Calculated properties

We ran r2SCAN+rVV10+SOC on the Si_Ga defect in InGaS3 (P61) (1/6 substitution) and found that its substitutional energy is 1.35 eV.